Computed values

crystal, theory, remark, reaction threshold energy from thermochemistry at 0 K [eV]
gas-phase dissociative ionization e⁻ + InH(NEtMe) → InH + NEtMe⁺ (rearranged) + 2 e⁻, CCSD(T)//ωB97X-D3(BJ), not checked against measurements, 6.33
gas-phase dissociative ionization e⁻ + Nb(NtBu)Br2 → NbBr2 + NtBu⁺ (rearranged) + 2 e⁻, B2GP-PLYP-D3(BJ)//ωB97X-D3(BJ), not checked against measurements, 11.80
the gas-phase dissociative electron attachment e⁻ + GeH2(tBu) → GeH2 + tBu⁻, CCSD(T)//ωB97X-D3(BJ), not checked against measurements, 1.88
ion-pair production in the gas phase (e + RuOCl4 → RuOCl3⁺ + Cl⁻ + e), r2SCAN-D4//ωB97X-D3(BJ), not checked against measurements, 7.51
HfH⁺ + Cl + 2e⁻ channel in electron ionization of gaseous HfHCl, CCSD(T)//ωB97X-D3(BJ), not checked against measurements, 11.98
ion-pair production in the gas phase (e + SeBr(NH2) → Se(NH2)⁺ + Br⁻ + e), r2SCAN-D4//ωB97X-D3(BJ), not checked against measurements, 7.45
gas-phase dissociative ionization e⁻ + GaCl(NEtMe) → GaCl + NEtMe⁺ (rearranged) + 2 e⁻, B2GP-PLYP-D3(BJ)//ωB97X-D3(BJ), not checked against measurements, 6.08
gas-phase ion-pair formation e⁻ + Ti(MeCp)F3 → TiF3⁻ + MeCp⁺ + e⁻, ωB97M-V//ωB97X-D3(BJ), not checked against measurements; a ground state's spin is unsure, 9.94